| Compound | Space group | Case | Method | Result |
|---|---|---|---|---|
| Sr2Rh3AuBi4 | P-4m2 | - | r²SCAN+rVV10 | states at Fermi level with spin-orbit coupling 0.61 per eV per atom |
| Zr5Te8 | C2/m | - | hybrid DFT (HSE06) | calculated band gap with spin-orbit coupling 0.00 eV |
| LiTlSnS2 | C2/m | - | r²SCAN+rVV10 | nearest neighbours (Li–S) 2.37 Å; nearest neighbours (Sn–S) 2.55 Å; nearest neighbours (Tl–S) 3.11 Å |
| Sr3Pd4Ga4 | I-43m | - | DFT (r2SCAN) | interband ε2 (3 eV) 7.1; interband ε2 (5 eV) 5.9 |
| orthorhombic Y3Co2 | Pnnm | - | DFT (r2SCAN) | states at the Fermi level per eV per atom of its element (Y 4d) 0.60; states at the Fermi level per eV per atom of its element (Co 3d) 0.44 |
| tetragonal Zr3Si | I4/mmm | - | DFT (r2SCAN) | colour CIELAB (L*) 78; colour CIELAB (a*) 1; colour CIELAB (b*) 4; colour CIELAB (C*) 4 |
| monoclinic BiCrI6 | C2 | - | r²SCAN+U+rVV10 | sizes of spin moments (with spin-orbit coupling, Cr) 3.21 μB; net spin moment (with spin-orbit coupling) 3.02 μB per formula unit |
| rhombohedral Cd4Te3Se | R3m | - | r²SCAN+rVV10 | electron density of states mass 0.10 m_e; effective density of conduction states at 300 K 7.9e+17 per cm³; distance to the next conduction band 1.22 eV; hole mass 0.67 m_e; hole density of states mass 1.4 m_e; effective density of valence states at 300 K 4.1e+19 per cm³ |
| hexagonal Sr5(AsO4)3(O2) | P63/m | - | DFT (r2SCAN) | nearest neighbours (O–O) 1.32 Å; nearest neighbours (As–O) 1.69 Å; nearest neighbours (Sr–O) 2.49 Å |
| tetragonal NiPd12Bi3 | P4/mmm | - | DFT (r2SCAN) | nearest neighbours (Ni–Pd) 2.72 Å; nearest neighbours (Pd–Pd) 2.72 Å; nearest neighbours (Pd–Bi) 2.80 Å |
| tetragonal BaRh2SnP | I4mm | 119Sn Mössbauer spectrum | DFT (r2SCAN) | isomer shift against CaSnO3 or SnO2 (Sn) 2.00 mm/s; quadrupole splitting (Sn) 0.80 mm/s; field gradient Vzz (Sn) -9.59 ×10²¹ V/m²; field gradient's asymmetry (Sn) 0.00 |
| C20H17ClN2O4 | P1 | - | r²SCAN+rVV10 | hole mass (at 4° from a) 4.7 m_e; hole mass (at 17° from the normal to the ab plane) 28 m_e |
| Tl8I4Br3F | C2/m | - | r²SCAN+rVV10 | electrons per atom (filled shells, Tl 6s) 1.9; band centre from the valence band top (filled shells, Tl 6s) -4.34 eV; electrons per atom (filled shells, Tl 6p) 0.7; band centre from the valence band top (filled shells, Tl 6p) -2.75 eV; electrons per atom (filled shells, I 5p) 5.2; band centre from the valence band top (filled shells, I 5p) -1.82 eV |
| WCoB | Pnma | - | DFT (r2SCAN) | bulk modulus 357 GPa |
| monoclinic Pr2Nb2O7Cl2 | C2/m | - | DFT (r2SCAN) | electron mass (along b) 1.9 m_e; electron mass (along c) 4.0 m_e |
| CaLaRu2Ge2 | P4mm | - | DFT (r2SCAN) | interband ε2 (0.5 eV) 12; interband ε2 (0.75 eV) 14; interband ε2 (1 eV) 17; interband ε2 (1.25 eV) 25; interband ε2 (1.5 eV) 22; interband ε2 (2 eV) 21 |